Relaxed structures from a DFT study of the P vacancy at the In core of the 90° Shockley partial in InP (F-43m)

They can include metastable forms and reference structures, such as a clean host or a free molecule. Learned potentials proposed many of the starting structures, and made any amorphous part.

The defect in the dipole's cell (In288P287, charge -1), relaxed in r2SCAN:
575
Lattice="20.4103 -20.5032 0.021 22.9027 20.5032 -0.0398 0 0 16.707" pbc="T T T"
P 16.281 -14.094 0.012
P 11.418 -10.662 0.03
P 18.675 -10.677 0.011
In 21.09 -9.821 0.004
P 21.138 -7.26 0.005
P 28.304 -7.256 -0.002
In 16.334 -6.39 0.008
In 23.545 -6.393 -0.001
In 30.704 -6.429 0.02
In 9.004 -6.262 0.025
P 30.784 -3.861 0.007
P 37.699 -3.928 -0.001
P 16.484 -3.84 0.002
P 23.695 -3.831 -0.006
P 8.968 -3.699 0.018
In 3.988 -2.964 0.014
In 18.919 -2.988 -0.003
P 19.33 -0.451 -0.008
In 1.133 0.433 0.005
P 36.877 2.937 -0.006
In 17.314 3.861 -0.011
In 24.47 3.872 -0.016
P 17.414 6.414 -0.004
P 24.595 6.428 -0.008
P 31.879 6.366 0.041
In 19.805 7.267 -0.008
In 27.016 7.284 0
In 34.305 7.261 -0.002
P 12.654 9.797 -0.016
P 19.835 9.822 0.001
P 27.066 9.847 -0.004
In 15.046 10.627 0.03
In 22.231 10.692 -0.009
In 29.487 10.727 0.013
P 22.191 13.251 -0.014
P 29.488 13.293 -0.005
In 17.398 14.026 -0.004
In 24.598 14.112 -0.018
P 24.473 16.669 -0.036
In 19.647 17.495 -0.03
P 3.556 -0.429 0.069
In 14.321 0.545 0.07
In 31.86 3.788 0.113
P 15.012 13.177 0.087
In 11.423 -2.643 0.205
In 33.188 -3.086 0.288
P 33.934 -0.614 0.902
In 11.663 0.134 1.082
P 36.007 -0.627 1.743
P 11.361 2.805 1.943
P 30.047 -0.493 2.005
P 15.752 -0.428 2.031
In 40.859 0.449 2.04
In 25.368 0.451 1.989
In 13.678 3.827 2.021
In 6.754 3.918 2.017
In 9.06 7.299 2.035
In 23.236 17.512 2.049
P 22.852 20.058 2.042
P 17.628 -17.507 2.09
In 20.042 -16.648 2.093
P 19.913 -14.094 2.095
P 27.077 -14.036 2.065
In 15.032 -13.268 2.103
In 22.321 -13.24 2.088
P 15.036 -10.693 2.104
P 22.285 -10.681 2.089
P 29.445 -10.662 2.078
In 31.859 -9.898 2.084
In 10.213 -9.75 2.122
In 17.462 -9.823 2.102
In 24.682 -9.814 2.086
P 31.847 -7.358 2.091
P 17.52 -7.258 2.109
P 24.72 -7.258 2.085
P 10.242 -7.172 2.111
In 12.714 -6.381 2.098
In 19.943 -6.401 2.096
In 27.12 -6.416 2.083
P 12.847 -3.859 2.063
P 27.228 -3.857 2.074
P 5.266 -3.78 2.109
P 20.099 -3.841 2.098
In 36.518 -3.141 2.102
In 15.285 -2.955 2.095
In 22.518 -2.965 2.078
In 29.624 -3.036 2.092
In 7.699 -2.849 2.107
P 22.926 -0.422 2.055
P 7.398 -0.299 2.093
In 4.913 0.437 2.079
In 18.15 0.411 2.072
P 4.399 2.975 2.061
P 18.47 2.966 2.071
P 25.694 2.998 2.059
In 35.543 3.724 2.081
In 20.863 3.846 2.073
In 28.149 3.831 2.071
P 35.505 6.319 2.072
P 13.805 6.39 2.069
P 20.99 6.405 2.08
P 28.236 6.398 2.081
In 16.202 7.218 2.084
In 30.67 7.249 2.133
In 23.391 7.283 2.08
P 16.232 9.776 2.109
P 23.439 9.844 2.081
P 30.704 9.827 2.099
In 18.621 10.644 2.09
In 25.851 10.713 2.081
P 18.586 13.202 2.092
P 25.833 13.276 2.073
In 20.973 14.081 2.075
In 28.254 14.162 2.077
P 20.845 16.64 2.058
In 34.228 -6.541 2.221
P 33.029 2.888 2.251
P 34.169 -4.001 2.41
In 32.35 0.42 2.649
P 12.22 -0.426 3.73
In 28.822 0.432 4.037
In 37.091 0.428 3.994
In 10.27 3.871 4.016
In 11.688 -2.894 4.128
P 3.596 -0.426 4.122
P 26.435 -0.432 4.126
P 39.569 -0.439 4.055
In 1.179 0.433 4.13
In 14.597 0.384 4.141
P 14.885 2.954 4.101
P 7.858 3.103 4.125
In 17.27 3.817 4.147
In 39.292 3.837 4.132
In 24.479 3.858 4.149
P 10.251 6.435 4.096
In 12.639 7.26 4.146
P 24.456 16.659 4.141
In 19.644 17.523 4.132
P 21.233 -17.521 4.177
In 23.637 -16.665 4.171
P 16.275 -14.108 4.187
P 23.505 -14.107 4.176
In 18.697 -13.247 4.181
In 25.895 -13.24 4.168
P 11.42 -10.682 4.201
P 18.676 -10.688 4.184
P 25.849 -10.686 4.174
In 28.247 -9.863 4.169
In 13.848 -9.805 4.208
In 21.089 -9.829 4.178
P 21.141 -7.27 4.178
P 28.248 -7.321 4.174
P 13.89 -7.241 4.218
In 30.662 -6.591 4.185
In 16.319 -6.369 4.2
In 23.543 -6.396 4.171
In 9.043 -6.219 4.196
P 30.643 -4.066 4.165
P 37.708 -3.908 4.202
P 16.458 -3.806 4.218
P 23.686 -3.84 4.166
P 9.084 -3.622 4.192
In 3.963 -2.972 4.176
In 18.907 -2.968 4.19
In 26.089 -2.98 4.159
P 19.292 -0.426 4.198
In 21.732 0.437 4.158
P 22.06 2.987 4.155
P 29.347 2.952 4.182
P 36.848 2.97 4.151
P 17.391 6.378 4.171
P 24.604 6.421 4.161
P 31.873 6.354 4.245
In 19.784 7.243 4.165
In 34.305 7.239 4.168
In 27.024 7.286 4.165
P 12.637 9.807 4.164
P 19.824 9.802 4.173
P 27.078 9.855 4.165
In 15.044 10.599 4.203
In 22.22 10.679 4.168
In 29.502 10.744 4.178
P 22.183 13.238 4.162
P 29.518 13.322 4.162
In 17.395 14.037 4.185
In 24.588 14.103 4.156
In 8.342 0.576 4.332
In 31.842 3.776 4.333
P 15.028 13.143 4.26
In 32.929 -3.123 4.489
P 32.252 -0.632 5.127
In 10.824 0.565 5.605
P 30.172 -0.626 5.947
P 36.126 -0.503 6.138
In 40.836 0.431 6.141
P 11.409 3.023 6.132
P 29.449 -10.693 6.249
In 29.585 -3.122 6.237
In 7.631 -2.927 6.25
P 22.919 -0.427 6.244
In 25.331 0.465 6.237
P 18.454 2.97 6.241
P 25.673 3.008 6.248
In 13.793 3.842 6.204
In 20.859 3.836 6.24
In 6.754 3.886 6.239
In 28.114 3.86 6.242
P 13.823 6.404 6.226
In 9.067 7.255 6.194
In 23.389 7.267 6.248
P 25.807 13.245 6.245
In 20.977 14.095 6.247
In 28.224 14.11 6.241
P 20.843 16.655 6.225
In 23.235 17.525 6.224
P 22.87 20.076 6.174
P 17.601 -17.521 6.263
In 20.022 -16.664 6.262
P 19.9 -14.106 6.272
P 27.075 -14.064 6.265
In 22.309 -13.251 6.264
In 15.076 -13.237 6.286
P 15.063 -10.678 6.292
P 22.275 -10.691 6.268
In 31.851 -9.889 6.277
In 10.22 -9.761 6.287
In 17.483 -9.817 6.276
In 24.671 -9.821 6.258
P 17.538 -7.258 6.274
P 24.706 -7.267 6.263
P 31.846 -7.344 6.294
P 10.234 -7.178 6.286
In 19.957 -6.402 6.268
In 27.107 -6.441 6.263
In 12.678 -6.305 6.295
P 27.191 -3.887 6.26
P 5.211 -3.842 6.262
P 20.115 -3.846 6.266
P 12.748 -3.726 6.324
In 36.511 -3.052 6.275
In 22.53 -2.969 6.259
In 15.243 -2.916 6.314
P 6.99 -0.442 6.285
In 4.627 0.42 6.282
In 18.058 0.425 6.287
P 4.378 2.981 6.252
In 35.636 3.845 6.282
P 20.985 6.398 6.252
P 28.225 6.419 6.261
P 35.554 6.403 6.26
In 16.215 7.235 6.262
In 30.658 7.273 6.309
P 16.238 9.788 6.291
P 23.43 9.827 6.254
P 30.7 9.844 6.274
In 18.63 10.644 6.262
In 25.842 10.686 6.252
P 18.597 13.198 6.264
In 34.238 -6.536 6.363
P 15.59 -0.371 6.376
P 33.214 2.941 6.433
P 34.194 -3.989 6.484
In 33.846 0.466 6.823
P 10.587 -0.427 8.019
In 29.116 0.442 8.189
In 37.369 0.402 8.17
In 10.284 3.886 8.234
In 25.89 -13.199 8.336
P 25.87 -10.647 8.344
In 28.277 -9.821 8.331
P 28.304 -7.263 8.348
P 23.698 -3.828 8.35
In 26.102 -2.952 8.342
In 11.277 -2.893 8.301
P 39.76 -0.452 8.279
P 19.327 -0.445 8.326
P 26.627 -0.422 8.252
In 8.192 0.404 8.35
In 21.734 0.443 8.319
P 36.877 2.934 8.349
P 7.923 2.981 8.308
P 22.052 2.991 8.334
P 29.381 2.983 8.309
P 14.974 3.097 8.322
In 39.296 3.846 8.33
In 17.351 3.889 8.338
In 24.469 3.868 8.335
P 10.247 6.437 8.285
P 24.59 6.423 8.344
In 12.648 7.243 8.312
In 19.819 7.278 8.344
P 12.645 9.789 8.332
P 27.052 9.831 8.348
In 22.234 10.694 8.343
P 22.186 13.252 8.338
P 29.445 13.253 8.344
In 17.396 14.024 8.348
In 24.592 14.107 8.333
P 24.461 16.662 8.315
In 19.647 17.494 8.322
P 21.214 -17.523 8.355
In 23.612 -16.658 8.352
P 16.283 -14.101 8.377
P 23.507 -14.097 8.353
In 18.703 -13.241 8.365
P 11.417 -10.663 8.386
P 18.678 -10.681 8.368
In 13.844 -9.793 8.375
In 21.091 -9.822 8.359
P 21.141 -7.261 8.361
P 13.894 -7.224 8.367
In 8.96 -6.359 8.378
In 16.335 -6.393 8.363
In 23.546 -6.389 8.353
In 30.705 -6.433 8.37
P 30.785 -3.864 8.359
P 37.699 -3.929 8.352
P 8.857 -3.807 8.372
P 16.484 -3.84 8.36
In 3.976 -2.981 8.358
In 18.924 -2.983 8.354
P 3.527 -0.445 8.404
In 1.108 0.426 8.35
P 17.429 6.436 8.35
P 31.879 6.366 8.395
In 27.011 7.271 8.353
In 34.305 7.259 8.352
P 19.838 9.831 8.354
In 15.039 10.622 8.379
In 29.474 10.693 8.365
P 15.009 13.173 8.438
In 14.515 0.582 8.546
In 31.86 3.787 8.467
In 33.189 -3.088 8.641
P 33.936 -0.615 9.256
In 12.028 0.597 9.856
P 36.009 -0.628 10.097
P 12.743 -3.69 10.346
In 25.372 0.453 10.339
P 11.408 3.057 10.343
P 17.628 -17.513 10.447
In 20.04 -16.651 10.45
P 19.914 -14.097 10.45
P 27.075 -14.056 10.408
In 22.32 -13.241 10.443
P 22.288 -10.682 10.442
P 29.445 -10.672 10.419
In 31.857 -9.9 10.433
In 24.684 -9.812 10.435
P 31.846 -7.359 10.442
P 24.722 -7.256 10.437
In 19.944 -6.401 10.449
In 27.123 -6.418 10.433
In 12.678 -6.273 10.423
P 27.23 -3.857 10.427
In 22.52 -2.961 10.432
In 29.626 -3.036 10.444
In 15.275 -2.933 10.43
P 30.046 -0.492 10.356
P 22.931 -0.418 10.4
In 40.863 0.444 10.399
P 4.382 2.977 10.415
P 18.489 2.98 10.427
P 25.695 3 10.412
In 35.544 3.726 10.435
In 28.151 3.832 10.425
In 6.746 3.897 10.366
In 13.774 3.943 10.39
In 20.88 3.853 10.43
P 35.505 6.323 10.429
P 20.997 6.411 10.434
P 28.237 6.399 10.436
P 13.832 6.479 10.424
In 9.056 7.288 10.361
In 16.237 7.261 10.44
In 23.396 7.283 10.435
P 23.436 9.842 10.434
In 18.635 10.662 10.444
In 25.847 10.703 10.437
P 18.59 13.216 10.447
P 25.816 13.264 10.427
In 20.978 14.088 10.431
In 28.235 14.132 10.437
P 20.846 16.645 10.412
In 23.238 17.513 10.406
P 22.86 20.06 10.409
In 15.03 -13.26 10.462
P 15.035 -10.681 10.469
In 17.464 -9.823 10.456
In 10.218 -9.748 10.48
P 17.52 -7.258 10.463
P 10.236 -7.165 10.47
P 5.226 -3.813 10.464
P 20.1 -3.84 10.452
In 36.519 -3.142 10.455
In 7.657 -2.924 10.502
P 15.878 -0.441 10.466
In 4.77 0.429 10.468
In 18.251 0.421 10.457
In 30.673 7.25 10.489
P 16.244 9.808 10.464
P 30.707 9.83 10.455
In 34.228 -6.542 10.573
P 7.219 -0.387 10.559
P 33.029 2.89 10.605
P 34.17 -4.002 10.763
In 32.35 0.422 11.001
P 12.238 -0.347 12.305
In 37.092 0.429 12.348
P 39.571 -0.438 12.413
In 28.823 0.434 12.39
In 10.248 3.962 12.432
P 21.233 -17.521 12.535
In 23.635 -16.661 12.537
P 16.278 -14.107 12.539
P 23.507 -14.105 12.53
In 18.699 -13.246 12.536
In 25.897 -13.236 12.511
P 18.679 -10.687 12.537
P 25.852 -10.685 12.52
In 28.251 -9.866 12.516
In 21.092 -9.828 12.53
In 13.833 -9.743 12.546
P 21.143 -7.269 12.531
P 28.251 -7.323 12.524
P 13.856 -7.158 12.548
In 30.664 -6.591 12.538
In 16.312 -6.362 12.547
In 23.544 -6.395 12.524
P 30.645 -4.066 12.518
P 23.687 -3.838 12.518
In 3.959 -2.978 12.548
In 18.896 -2.966 12.535
In 26.091 -2.979 12.512
In 11.657 -2.84 12.528
P 26.435 -0.43 12.479
In 1.169 0.433 12.516
In 14.671 0.395 12.541
In 21.777 0.44 12.524
P 14.905 2.973 12.462
P 22.071 2.992 12.516
P 29.349 2.955 12.536
P 36.849 2.972 12.505
P 7.858 3.117 12.484
In 17.292 3.827 12.508
In 39.292 3.838 12.486
In 24.488 3.863 12.506
P 17.402 6.389 12.526
P 24.609 6.426 12.517
P 10.241 6.503 12.458
In 19.795 7.25 12.521
In 12.645 7.291 12.512
In 27.029 7.29 12.521
In 34.308 7.251 12.524
P 12.639 9.833 12.521
P 19.83 9.808 12.527
P 27.082 9.858 12.521
In 22.225 10.682 12.524
In 29.506 10.748 12.535
P 22.185 13.241 12.518
P 29.518 13.327 12.521
In 17.398 14.043 12.541
In 24.59 14.103 12.517
P 24.453 16.658 12.499
In 19.646 17.526 12.489
P 11.421 -10.666 12.561
In 9.042 -6.214 12.563
P 37.709 -3.903 12.558
P 16.437 -3.804 12.555
P 9.073 -3.612 12.567
P 3.583 -0.433 12.553
P 19.352 -0.433 12.579
P 31.876 6.361 12.602
In 15.049 10.612 12.561
P 15.03 13.154 12.616
In 8.235 0.58 12.715
In 31.844 3.782 12.687
In 32.93 -3.122 12.842
P 32.251 -0.631 13.479
In 10.694 0.738 14.07
P 30.171 -0.626 14.3
P 36.124 -0.501 14.491
In 40.833 0.433 14.502
P 11.402 3.146 14.533
P 17.604 -17.518 14.617
In 20.026 -16.661 14.621
P 19.904 -14.103 14.626
P 27.075 -14.034 14.613
In 15.074 -13.222 14.626
In 22.314 -13.249 14.62
P 15.057 -10.659 14.617
P 22.278 -10.689 14.621
P 29.449 -10.668 14.609
In 31.856 -9.877 14.64
In 17.482 -9.811 14.624
In 24.675 -9.822 14.609
In 10.223 -9.736 14.649
P 17.532 -7.254 14.62
P 24.707 -7.267 14.615
P 10.247 -7.15 14.647
In 19.953 -6.401 14.618
In 27.109 -6.444 14.615
P 27.192 -3.888 14.612
P 5.229 -3.821 14.625
P 20.108 -3.846 14.611
In 29.585 -3.122 14.59
In 22.525 -2.97 14.61
In 36.512 -3.049 14.63
In 7.647 -2.89 14.65
P 22.937 -0.429 14.616
In 25.343 0.467 14.598
P 4.394 2.987 14.605
P 18.46 2.974 14.604
P 25.678 3.011 14.605
In 20.864 3.84 14.6
In 35.636 3.848 14.634
In 6.758 3.924 14.608
In 13.811 3.872 14.562
In 28.119 3.865 14.598
P 13.831 6.43 14.583
P 20.989 6.402 14.609
P 28.23 6.425 14.618
P 35.555 6.408 14.612
In 16.225 7.248 14.616
In 9.064 7.286 14.572
In 23.393 7.273 14.605
P 16.244 9.798 14.647
P 23.436 9.834 14.61
P 30.707 9.858 14.632
In 18.636 10.649 14.616
In 25.849 10.696 14.61
P 18.6 13.202 14.619
P 25.821 13.256 14.602
In 20.98 14.097 14.603
In 28.241 14.129 14.609
P 20.845 16.657 14.581
In 23.237 17.527 14.585
P 22.865 20.077 14.551
P 31.848 -7.334 14.651
In 34.24 -6.53 14.72
In 12.674 -6.222 14.667
P 12.719 -3.636 14.741
In 15.228 -2.92 14.66
P 15.65 -0.386 14.74
In 4.703 0.43 14.683
In 18.097 0.426 14.65
In 30.661 7.284 14.665
P 34.194 -3.984 14.839
P 7.087 -0.395 14.78
P 33.215 2.944 14.787
In 33.844 0.468 15.175
In 29.119 0.442 16.545
In 37.365 0.405 16.524
P 39.752 -0.452 16.634
P 26.632 -0.424 16.613
In 8.711 0.528 16.626
P 21.226 -17.517 16.709
In 23.63 -16.658 16.709
P 23.512 -14.096 16.707
In 18.702 -13.237 16.716
In 25.893 -13.191 16.697
P 25.87 -10.64 16.7
In 13.849 -9.799 16.711
In 28.276 -9.813 16.696
P 13.901 -7.239 16.698
In 26.1 -2.954 16.694
In 21.734 0.442 16.684
P 7.919 3.038 16.66
P 14.936 3.047 16.67
P 22.054 2.991 16.691
P 29.383 2.983 16.664
In 10.272 3.949 16.672
In 39.295 3.852 16.68
P 10.257 6.489 16.661
In 12.664 7.253 16.681
